Calculated properties

gaseous SiF3(NiPr2), name: (diisopropylamino)trifluorosilane
functional: G0W0@ωB97X-D3(BJ)//ωB97X-D3(BJ)
remark: not checked against measurements
negative of the energy of occupied level 21 relative to vacuum, counted from the highest, degenerate levels grouped: 20.4 eV
negative of the energy of occupied level 22 relative to vacuum, counted from the highest, degenerate levels grouped: 22.7 eV
negative of the energy of occupied level 23 relative to vacuum, counted from the highest, degenerate levels grouped: 23.9 eV
negative of the energy of occupied level 24 relative to vacuum, counted from the highest, degenerate levels grouped: 25.4 eV
negative of the energy of occupied level 25 relative to vacuum, counted from the highest, degenerate levels grouped: 28.4 eV
negative of the energy of occupied level 26 relative to vacuum, counted from the highest, degenerate levels grouped: 37.3 eV